First-principles data

DFT-r2SCAN gives the (10-1) surface of Nd5Te6 (C2/m) (remark: on (10−1), O next to Nd, H to Te) a r²SCAN barrier height Eb for dissociative chemisorption of gaseous H2O of 0.45 eV, a kinetic barrier to dissociation of surface-bound H2O with the r2SCAN meta-GGA of 1.26 eV, a DFT-r2SCAN transition-state energy for bond cleavage in H2O of 0.448 eV and a final-state energy for H2O dissociation onto adjacent sites (r2SCAN) of 0.29 eV.